| Crystal | Symmetry | Method | Remark | Result |
|---|---|---|---|---|
| tetragonal ordered MgS0.5Se0.5 | I-42d | SG4 | doubtful: it includes the strain energy of another functional's geometry | formation energy per atom -1.2 eV per atom |
| ZrNbSi2O7 | C2 | PBEsol | doubtful: a missing or small moment may come from starting with too little spin, or none | DOS within ~0.4 eV of E_F 0.282 states/eV per atom |